First-principles data

Crystal	Case	Theory	Electronic DOS in a window of about ±0.2 eV centered on the Fermi energy [states/eV per atom]	Interlayer binding energy Eb of the two sheets [J m⁻²]
TaS2	atomically thin sheet, two layers, parallel, S over a deeper S	rev-vdW-DF2	0.518	0.410